{"compound": "gas-phase reaction PtF6 → PtF5 + F", "method": "r²SCAN-D4//PBE0-D3(BJ)", "remark": "not checked against measurements; spin-orbit coupling is treated only roughly", "molar reaction enthalpy at 298 K [kJ mol⁻¹]": 271.7}
{"compound": "hydrogenated amorphous silicon carbide (SiC:H) with 42% H (modelled as Si40C44H60)", "system": "reaction Si-H + H2 → Si-H + H2 of one molecule with one Si-H bond, at one 1.49 Å bond picked for a low transition state, with the attacked Si bonded to 1 H and 3 C, and the leaving H to 1 Si", "method": "rev-vdW-DF2 on r²SCAN+rVV10 geometries", "remark": "not checked against measurements; the glass is a bond-switching model", "ΔE(free molecule + empty glass → pre-reaction complex) [eV]": -0.01}